Within r2SCAN, NiPd<sub>2</sub>Te<sub>2</sub> (Ibam) is found to have a net magnetic moment μ of 0.00 μB/atom.